Simulation summary

- Zr₂C in No. 166, (112̄0) face, film 8.3 angstroms in thickness: DFT-PBEsol N(E) within ~0.2 eV of E_F 0.862 states/eV per atom